First-principles data

r²SCAN + T-matrix and Boltzmann transport predicts that a vacancy on P's site in zinc-blende GaP (F-43m) (charge +3, no free-carrier scattering, 1e20 defects/cm³) (remark: this method missed its lab check on dopants that give free carriers; the defect's scattering is probably a little low; a lower structure may have been missed; this charge state may not be the stable one) has a mean phonon-defect scattering rate (0.5 THz) of 0.11 ns⁻¹, a mean phonon-defect scattering rate (1 THz) of 2.1 ns⁻¹, a mean phonon-defect scattering rate (1.5 THz) of 14 ns⁻¹, a mean phonon-defect scattering rate (2 THz) of 61 ns⁻¹ and a mean phonon-defect scattering rate (3 THz) of 110 ns⁻¹.

RPBE//r²SCAN+rVV10 predicts that the reaction Hthd → C11H19O2* + H* (by C-H scission; Hthd = 2,2,6,6-tetramethyl-3,5-heptanedione (enol)) on Ru (0001), bare (1.57 nm² cell) (remark: r2SCAN+rVV10 missed its lab check on barriers) has an activation barrier (from the adsorbed state) of 0.57 eV and a transition-state energy (relative to the separated reactants) of 1.73 eV.

r²SCAN with HSE06 band edges gives an Ir dopant on a Si site in beta-Si₃N₄ (in the growth that favours it most, with chemical potentials relative to the elements of -0.06 eV for Ir and -1.6 eV for Si) (remark: an unsure finite-size correction; not checked against measurements) a formation energy with Fermi level at valence band top (charge -3) of 17.11 eV, a formation energy with Fermi level at valence band top (charge -4) of 21.40 eV and a formation energy with Fermi level at valence band top (charge -5) of 26.74 eV.

non-spin-polarized r²SCAN+rVV10//rev-vdW-DF2 predicts that the dissociation of adsorbed SiF into adsorbed F and Si on Mo(110) (remark: the same calculation in rev-vdW-DF2 missed its lab check; these minima needn't be the lowest) has a forward barrier from the local minimum just before the transition state of 1.199 eV and a reverse barrier from the local minimum just after the transition state of 1.026 eV.

HSE06 on r²SCAN geometries predicts that an In atom (bonded to 6 O; 3.33 Å from the defect) at interstitial H (charge -1; as a hydroxyl; nearest metals Zn at 2.4 Å, Ga at 2.4 Å, Zn at 2.7 Å, In at 3.1 Å and In at 3.3 Å) in InGaZnO₄ in the amorphous state (remark: such values missed their lab check, which had only other elements; a learned potential made the glass; metals trap two of the electrons, and in HSE06 such forms are almost never as stable as charge +1; includes a lasting rearrangement of the glass) has a quadrupole coupling C_Q of ¹¹⁵In of 93 MHz.

B2GP-PLYP-D3(BJ)//ωB97X-D3(BJ) gives the gas-phase ion-pair formation e⁻ + MoMeCl4 → MoMeCl3⁺ + Cl⁻ + e⁻ (remark: not checked against measurements) a thermochemical threshold energy at 0 K of 7.01 eV.

PBE0-D3(BJ)//ωB97X-D3(BJ) predicts that the gas-phase dissociative electron attachment e⁻ + WPhCl5 → WPhCl4⁻ + Cl (remark: not checked against measurements) has a thermochemical threshold energy at 0 K of -1.09 eV.

HSE06 on r²SCAN+rVV10 geometries predicts that m-HfO₂ (space group P21/c) with substitutional Nb at 6.25% of cation sites and N at 3.12% of anion sites (stress-free, one quasi-random Hf30Nb2O62N2 cell) (remark: not checked against measurements) has an energy relative to the polar Pca21 phase of -77.5 meV per formula unit.

HSE06 predicts that a Ru dopant on a Ga site in GaN (net spin 1 μB at charge +2 and 0 μB at charge +1) (remark: such barriers missed their lab check, and real ones can be far lower) has a classical capture barrier from the configuration-coordinate curves (hole capture at charge +1) of 0.00 eV and a Marcus capture barrier (hole capture at charge +1) of 0.00 eV.

HSE06 predicts that a S dopant on an O site in baddeleyite-type HfO₂ (on the O site with 3 Hf neighbours at a mean 2.08 Å, net spin 1 μB at charge +3 and 0 μB at charge +2) (remark: it has rearranged away from the named sites; one charge is never the lowest (negative U); the host also self-traps holes; such barriers missed their lab check, and real ones can be far lower) has a classical capture barrier from the configuration-coordinate curves (hole capture at charge +2) of 0.03 eV and a Marcus capture barrier (hole capture at charge +2) of 0.04 eV.

PBE0-D3(BJ)/SMD//B3LYP-D4 with no outer waters predicts that the aqueous equilibrium [Co(H2O)6]²⁺ + NO3⁻ ⇌ [Co(NO3)(H2O)5]⁺ + H2O (ligand, in any protonation state: nitrate) (remark: the same calculation in ωB97M-V/SMD missed its lab check; the method's mean absolute error on like measurements is 8.8 log units) has a log10 of the binding constant at 25 °C of 1.9.

HSE06 (relaxed in HSE06) + transition-state theory with r²SCAN prefactors gives vacant O site in amorphous In–Ga–Zn oxide (In:Ga:Zn = 10:1:1) (177-atom sample no. 7) (remark: a learned potential made the glass; not checked against measurements; the highest saddle's energy is only estimated; corrected for the glass's own relaxation) a log10 of the defect's diffusivity in cm²/s (charge +2, at 100 °C) of -17.3, a log10 of the defect's diffusivity in cm²/s (charge +2, at 200 °C) of -14.1, a log10 of the defect's diffusivity in cm²/s (charge +2, at 300 °C) of -12.1 and a log10 of the defect's diffusivity in cm²/s (charge +2, at 400 °C) of -10.6.

r²SCAN+rVV10 gives the reaction H* + H* → H2(g) (recombinative desorption) at two neighbouring rebonded atoms at a step's foot (Si-H and Si-H) on Si(001)-(2×1):Cl surface with SB steps of the rebonded type, bare only at the reaction site (4.73 nm² cell) (remark: not checked against measurements) a reaction energy (to the separated products) of 2.35 eV, a reaction energy (to the adsorbed products, before desorption) of 2.30 eV and a desorption energy of the gaseous product of 0.05 eV.

r²SCAN+rVV10 predicts that the reaction O-H* + MoCl5 → O-MoCl4* + HCl at a full inhibitor layer of (tert-butyl)(dimethylamino)dimethylsilane (bound by SiMe2(tBu)(NMe2) + H* → SiC6H15* + C2H7N; 2.1 per nm²) on a-SiO₂ (4.1 OH/nm²) (1.45 nm² cell) (remark: one patch of a glass that a learned potential made; the slab has a lower form) has a Bader charge of the reacting Mo atom at the transition state of 2.24 e and a Bader charge of the reacting Cl atom at the transition state of -0.57 e.

HSE06 on r²SCAN+rVV10 geometries gives layered hexagonal phase of GaN containing calcium at 25% and hafnium at 25% of the cation sites, constrained to stay flat (stress-free, one quasi-random Ga24Ca12Hf12N48 cell) (remark: not checked against measurements) an energy relative to the wurtzite phase of 137.7 meV per formula unit.

rev-vdW-DF2 gives the reaction H2O* → OH* + H* on Si/Ti-terminated C54-TiSi2(131) (axes a < b < c) (remark: this method missed its lab check) an activation barrier from the adsorbed reactant of 0.48 eV and an energy of the transition state relative to the gas-phase reactant of -0.64 eV.

transition-state theory on rev-vdW-DF2//r²SCAN+rVV10 predicts that the reaction O-H* + MoO2Cl2 → O-MoO2Cl* + HCl at a full inhibitor layer of 3-hexyne (bound by hexyne + H* → C6H11*; 2.7 per nm²) on a-TiO₂ (4.1 OH/nm²) (1.46 nm² cell, gas at 10 Pa) (remark: not checked against measurements; one patch of a glass that a learned potential made; the separated products may be too high; with estimated vibrations) has a Arrhenius activation energy of desorption of the gaseous product (400 °C) of 0.31 eV and a log10 of the rate constant of desorption of the gaseous product in s⁻¹ (400 °C) of 12.7.

CCSD(T)//ωB97X-D3(BJ) predicts that the gas-phase protolysis AlCl3 + HCOOH → Al(HCOO)Cl2 + HCl has a reaction enthalpy at 298 K of -57.6 kJ/mol.

r²SCAN-D4//ωB97X-D3(BJ) gives the gas-phase dissociation ZrMeF → ZrF + CH3 (remark: not checked against measurements; a ground state's spin is unsure) a bond dissociation energy at 0 K of 2.97 eV.

r²SCAN+rVV10//rev-vdW-DF2 gives SiClI* → SiI* + Cl* on the Si-terminated tetragonal MoSi₂(112) surface (remark: the same calculation in rev-vdW-DF2 missed its lab check) an activation barrier from the adsorbed reactant of 0.37 eV.

PBEsol gives rock-salt-structured MgO with Mg-site Be substitution (4 in 16 f.u.) (one quasi-random cell, (001) film clamped to the lattice of VN, space group P1, pseudocubic axes a ≤ b) (remark: not checked against measurements; includes local shifts around the defects) a mean polar displacement of Mg along a of 0.033 Å, a mean polar displacement of Mg along b of 0.038 Å, a mean polar displacement of Mg along c of 0.090 Å and an ionic polarization from formal charges of 48.5 μC/cm².

r²SCAN+rVV10 gives SiH2I2 adsorbed on Si0.5Ge0.5(100)-(2×1), with one H on each dimer atom (coverage 0.82 per nm², intact) (remark: one random arrangement of the alloy) a deformation energy of the surface of 0.02 eV, a deformation energy of the adsorbate of 0.00 eV, an interaction energy of the deformed adsorbate and surface of -0.42 eV, a nonlocal dispersion term of the adsorption energy of -0.31 eV, a zero-point energy change on adsorption of 0.01 eV and a highest harmonic wavenumber of the adsorbate of 2256 cm-1.

RPBE predicts that GB diffusion of In in the Σ5 (210)[001] symmetric tilt GB of fcc Cu (remark: the same calculation in r2SCAN missed its lab check) has an energy of the substitutional In above the most stable state of In there of 0.08 eV, an energy of the pair of substitutional In and a vacancy on Cu sites above the most stable state of In there of 0.00 eV and an energy of the In interstitial or interstitialcy above the most stable state of In there of 0.33 eV.

transition-state theory on RPBE//r²SCAN+rVV10 predicts that the reaction H(g) + CH3* → CH2* + H2(g) (abstraction by a radical) at a surface C atom on otherwise hydrogen-terminated diamond(111) (a neighbouring C bears H, 0.88 nm² cell) (remark: r2SCAN+rVV10 missed its lab check on barriers) has a log10 of the rate of crossing the barrier in s⁻¹ (from the gas at 1 Torr, per free site, 700 °C) of 3.7, a log10 of the rate of crossing the barrier in s⁻¹ (from the gas at 1 Torr, per free site, 900 °C) of 4.0 and a log10 of the rate of crossing the barrier in s⁻¹ (from the gas at 1 Torr, per free site, 1100 °C) of 4.2.

B2GP-PLYP-D3(BJ)//ωB97X-D3(BJ) predicts that gaseous V(O)H2⁺ (triplet, rearranged, cation of: dihydridooxovanadium) (remark: the singlet is spin-contaminated, so the true gap is probably about twice this) has an electronic energy of the singlet relative to the triplet of 0.24 eV.

ωB97M-V//ωB97X-D3(BJ) predicts that gaseous InH(SiMe3) (name: hydrido(trimethylsilyl)indium) (remark: not checked against measurements) has an adiabatic ionization energy of 5.65 eV.

r²SCAN predicts that WSi₂ (I4/mmm) (C11b structure, in compression along [001], other stresses relaxed) has a stiffness of the softest long-wavelength acoustic wave (at 12% compressive strain) of 148.9 GPa and a stiffness of the softest long-wavelength acoustic wave (at 16% compressive strain) of 70.8 GPa.

PBE0-D3(BJ)//ωB97X-D3(BJ) predicts that dissociative electron ionisation of an isolated AlH₂(OH₂) molecule into AlH₂⁺, neutral H₂O and 2 outgoing electrons (remark: not checked against measurements) has a thermochemical threshold energy at 0 K of 7.84 eV.

r²SCAN+rVV10 gives pseudomorphic Zn on Mo(110) (remark: this method missed its lab check on wetting) an energy per atom to add monolayer 1 from the unstrained bulk metal (negative if it wets) of -0.75 eV, an energy per atom to add monolayer 2 from the unstrained bulk metal of 0.01 eV, an energy per atom to add monolayer 3 from the unstrained bulk metal of 0.05 eV, a change in surface energy from the first monolayer, against the bulk metal of -1.71 J/m², a binding energy per atom of the first monolayer against free atoms (positive if bound) of 2.43 eV and an energy per atom to bury the first monolayer under the substrate's top layer of 1.35 eV.

rev-vdW-DF2 predicts that the surface dissociation step CH₃CHCH* + * → CH₃CCH* + H* on Al/Ni-terminated NiAl(110) has a C-H distance in the transition state (breaking bond) of 1.65 Å, a magnitude of the transition state's imaginary frequency (rigid slab) of 741 cm-1, a net Bader charge on the adsorbate in the transition state of -1.26 e and a zero-point correction to the forward barrier of -0.13 eV.

rev-vdW-DF2 predicts that Sc(CH3NC(CH3)NCH2)(Me-amd) adsorbed on Al/Sc-terminated Al3Sc(111) (Me-amd: N,N'-dimethylacetamidinate) has a net Bader charge on the adsorbate of -0.22 e, a work function change on adsorption (one adsorbate per 2.03 nm²) of -0.85 eV and a highest harmonic wavenumber of the adsorbate of 3064 cm-1.

ωB97M-V with measured sublimation enthalpies and rev-vdW-DF2's formation energy of the solid gives the reaction [NiCl2]2(g) + 4 SiHCl3(g) → Ni2Si(s) + 3 SiCl4(g) + 4 HCl(g) (remark: this method missed its lab check) a reaction enthalpy at 298 K of -2.78 eV.